Computed values

compound	symmetry	method	remark	result
Hf3AlC2 MAX phase	P63/mmc	r²SCAN	-	atomic volume 15 Å³/atom
Au(100) [Fm-3m]/LaZn5(10-10) [P6/mmm] stack	-	r2SCAN+rVV10	-	ideal work of separation (W_sep) 2.96 J/m^2; minimum interfacial distance 2.48 Å; work function difference (Au minus LaZn5) 1.11 eV
PrOCl(001) [P4/nmm] on a BaTiO3(100) [P4mm] substrate	-	r2SCAN+rVV10 with HSE06 band edges	4f levels left out	ΔEv (PrOCl relative to BaTiO3) -1.38 eV; ΔEc (PrOCl relative to BaTiO3) 1.22 eV
Be(10-11) [P6_3/mmc] contact on SrCu2O2(100) [I4_1/amd]	-	r2SCAN+rVV10 with HSE06 band edges	this method failed a lab check: a barrier's change between two metals on one substrate	n-type SBH 2.16 eV; p-type SBH 0.929 eV